At the TASK level, a near-interface V_Si for SiO$_2$ on polar-face 4H-SiC (model 3) (4H-SiC(0001) Si face against SiO$_2$, interface 1, 5.8 Å into the 4H-SiC, 4 C nearest neighbours) (remark: one site in one model; the defect moves or rebonds away from this site; the same calculation in HSE06 missed its lab check) shows a 0/-1 CTL referenced to the 4H-SiC VBM of 1.10 eV.